Task: estimate the AM05 result for a neutral vacancy on the silver sublattice (next to 9 Ag and 3 Au) in Au$_{3}$Ag$_{7}$Al in P3 (33-atom host supercell).
Answer: density of states within about 0.4 eV of the Fermi level 0.281 states/eV per atom

Q: What does PBEsol give for a neutral vacancy on the zirconium sublattice in ordered Zr$_{0.5}$Ti$_{0.5}$Zn$_{2}$ in F-43m (24-atom host supercell)?
A: The density of states within about 0.4 eV of the Fermi level is 0.752 states/eV per atom, the spin polarisation near the Fermi level is -7.34 % and the largest spin moment on one atom is 0.925 μB.

Task: estimate the HSE06 result for a neutral P-on-Pt antisite in BaPt2P2 in I4/mmm (25-atom cell).
Answer: density of states within about 0.4 eV of the Fermi level 0.260 states/eV per atom

Task: estimate the v2-sregTM result for Y substituting for La (next to 6 Te) in La4Te3S in R-3m (1 in 16).
Answer: density of states within about 0.4 eV of the Fermi level 0.618 states/eV per atom

Task: estimate the HSE12s+SOC result for a neutral vacancy on the magnesium sublattice in Mg$_{2}$La$_{3}$Al$_{7}$ in R-3m (48-atom host supercell).
Answer: density of states within about 0.4 eV of the Fermi level 0.329 states/eV per atom

Q: What does vdW-DF2 give for Ti$_{4}$N in Pm-3m?
A: The density of states within about 0.4 eV of the Fermi level is 1.023 states/eV per atom.

Q: What does PBEsol give for ScNiGe in Pnma?
A: The density of states within about 0.4 eV of the Fermi level is 0.512 states/eV per atom.

Q: What does BLYP give for a neutral vacancy on the zirconium sublattice in Zr$_{2}$TiNi$_{9}$ in P4/mmm (48-atom host supercell) (remark: doubtful: the average over energy may be far from the value at the Fermi level itself, and can even change the other way)?
A: The density of states within about 0.4 eV of the Fermi level is 0.602 states/eV per atom.